DFT results

GdRu2B2 in Fddd, #70 was studied in PBE+U, where its lattice constant a equals 6.596 Å, its lattice constant b equals 9.006 Å and its lattice constant c equals 9.830 Å.